Computed values

1. diamond-cubic Ge (Fd-3m), (111) surface, 6.6 Å film, hydrogen-capped: PBEsol E_vac − E_VBM 4.61 eV
2. In2PAs (I-42d), (110) surface, 8.6 Å film: optB88-vdW conduction band minimum below the vacuum level 4.09 eV
3. hexagonal GeSb4Te7 (P-3m1), Pb substituting for Sb (site 2 of 2), 1 in 16: r2SCAN+rVV10 calculated widest gap in the density of states around EF 0.269 eV, calculated E_LUMO − E_HOMO 0.000 eV [measured: GeSb4Te7 (amorphous): optical gap = 0.5 eV (film, optical transmission)]
4. Sn2GeSi (P3m1), (11-20) surface, 4.3 Å film, hydrogen-capped: PBE E_vac − E_VBM 5.33 eV
5. AlB2N3 (Cm, monoclinic): HSE06@PBE calculated direct band gap 4.637 eV
6. PdNiSi2 (Pmn21, orthorhombic), (100) surface, film thickness 8.5 Å: MACE-MPA-0 (machine-learned potential) γ_surf 1.54 J m-2
7. rock-salt cadmium(II) selenide, neutral cadmium vacancy defect, supercell of 32 atoms: PBE (remark: doubtful) DOS within ~0.4 eV of EF 0.346 states/eV per atom
8. rock-salt tin monophosphide (Fm-3m, cubic): PBE (remark: doubtful) DOS within ~0.4 eV of EF 0.344 states/eV per atom
9. Ta2F (Fmmm, orthorhombic), neutral tantalum vacancy defect, supercell of 36 atoms, under tantalum-rich conditions: PBEsol defect formation energy 1.52 eV
10. Sr3P4 (Cc, monoclinic), phosphorus-site selenium (8-fold site), 1 out of 16: PBE (remark: doubtful) total spin magnetic moment of the cell 0.333 μB, maximum site-projected spin moment 0.039 μB
11. Sc3InAlN5 (I4mm, tetragonal): PET-OMat-S (machine-learned potential) (remark: without LO-TO splitting) maximum zone-center phonon frequency (no LO-TO splitting) 757 1/cm
12. LiCuClBr (P3m1, trigonal), (11-20) surface, film thickness 9.7 Å: r²SCAN E_vac − E_VBM 5.29 eV